* amorphous Al2O3 with 7.2×10¹⁴ OH/cm², H2 adsorbed on a full inhibitor layer of iodoethane (bound by EtI + H* → C2H5* + HI; 4.5 per nm²), surface cell area 1.11 nm², p = 10 Pa: transition-state theory on HSE06-D3(BJ)//r2SCAN+rVV10 (remark: r2SCAN+rVV10 missed its lab check on layers' densities and losses; one patch of a glass that a learned potential made; the slab has a lower form) base-10 logarithm of the equilibrium fractional coverage of the intact adsorbate at 250 °C, without reactions -7.6